Simulation summary

When ZrCuIn (P63/mmc) is calculated with r2SCAN meta-GGA, the E_form is -0.29 eV atom⁻¹.

When CaMgC4 (Cmmm) is calculated with HSE06 hybrid DFT, the calculated band gap is 3.27 eV.

When Ba4Zn (I4/mmm) is calculated with PET-OMAD-S (machine-learned potential), the E_form is -0.05 eV atom⁻¹.

We ran GAM on InGaSbAs (P4/nmm) (remark: doubtful) and found that its electronic density of states near the Fermi level (within about 0.2 eV) is 0.388 states/eV per atom.

We ran DFT (PBEsol) on InGa3AlSb5 (R3m) (ε_biax = +2% in the (0001) plane) and found that its lowest zone-center optical phonon frequency (negative if imaginary) is 29.42 cm^-1.

We ran DFT (PBEsol) on Hg3Zn3S5Se (P3m1) (remark: doubtful: the gap is so narrow that the bands may be inverted) and found that its electron effective mass is 0.05 m₀.

We ran DFT (PBEsol) on LaPtSbO6 (P312) (ε_biax = -0.8% in the (0001) plane) and found that its V/N is 13.7 Å³ per atom.

We ran HSE06 hybrid DFT on RbCsZn2AsP (C2/m) and found that its ρ is 4.363 g/cc, its mean distance to the closest neighbouring atom is 2.831 Å, its lattice parameter along the a axis is 23.85 Å, its lattice parameter b is 4.195 Å, its c is 7.271 Å and its conventional unit-cell parameter β is 107.8 degrees.